Simulation summary

PBEsol predicts that tetragonal Ag2FeCuP2O8 in No. 81 (remark: without LO-TO splitting) has a highest phonon wavenumber at q = 0 (without LO–TO splitting) of 1016 cm^-1.

AM05 gives Ti3CrTe6 in R-3 a D(E) averaged from about 0.2 eV below to about 0.2 eV above E_F of 0.714 states/eV per atom, a spin polarization P close to the Fermi level of -4.86 % and a highest spin moment of any atom of 3.272 μB.

optB88-vdW gives PbFBr in C2/m an electron band mass of 0.76 m₀.

r2SCAN predicts that monoclinic molybdenum diphosphide in No. 12 (-2.4% uniaxial strain along [001]) has an atomic volume of 14.5 Å3/atom.

LC-ωPBE predicts that tetragonal Ga2SbBi in No. 115 has an atomic volume of 28.0 Å3/atom.

PBEsol gives trigonal Mg4Zn2S3Te3 in No. 156 (on the lattice of Cd4Zn2S3Te3) an elastic constant C13 of 22.67 GPa, an elastic constant C33 of 74.64 GPa, an elastic constant C44 of 14.38 GPa, a Poisson's ratio (Voigt–Reuss–Hill average) of 0.304, a polycrystalline P-wave velocity of 4.276 km s⁻¹ and a transverse wave speed c_T in a polycrystalline solid of 2.267 km s⁻¹.

LAK gives cubic Ti2Ru6C in No. 225 a calculated bandgap of 0.00 eV.

PBEsol gives La2Pd in Pnma an atomic volume of 27.5 Å3/atom.

vdW-DF predicts that SrMoO4 in C2/c (on the lattice of HgMoO4) has a harmonic average of the effective mass of holes over crystal directions of 1.758 m₀.

r2SCAN gives rhombohedral MgCo2BiO6 in No. 146 (-3% biaxial strain in the (0001) plane, other dimensions held) a D(E) averaged from about 0.2 eV below to about 0.2 eV above E_F of 0.354 states/eV per atom, an E_strain of 31.82 meV per atom and a direction-averaged in-plane stress σ_ip (positive for tension) of -17.62 GPa.

PBEsol predicts that vacancy-ordered double perovskite Rb2SeBr6 (-1.2% uniaxial strain along [111]) has an E_strain of 0.371 meV per atom and a uniaxial stress (tension positive) of -0.279 GPa.

r2SCAN gives monoclinic Tl4HClBr2 in No. 10 (on the lattice of Cs4HClBr2) (remark: doubtful) a harmonic average of the effective mass of holes over crystal directions of 1.432 m₀.

HSE06 gives L12 titanium trialuminide in No. 221 (-0.75% biaxial strain in the (001) plane) a D(E) averaged from about 0.2 eV below to about 0.2 eV above E_F of 0.449 states/eV per atom and a mean magnitude of the group velocity on the Fermi surface of 6.424 10⁵ m/s.

LDA gives Cu2BiSbS2Cl4 in Amm2 (remark: doubtful: it includes the strain energy of another functional's geometry) a formation energy per atom of -0.72 eV/atom.

HSE06 predicts that rhombohedral Mg2Zn2S3Te in No. 160 has a calculated density of 3.571 g/cm³, a ⟨d_NN⟩ of 2.419 angstrom, a unit-cell edge length a of 4.023 angstrom, a c lattice constant of 40.13 angstrom and a mean distance between the zinc site and the 4 closest atoms of 2.405 angstrom.

HSE06+D3(BJ) gives monoclinic C6H2F4O2 in No. 14 (remark: without LO-TO splitting) a highest phonon wavenumber at q = 0 (without LO–TO splitting) of 3500 cm^-1.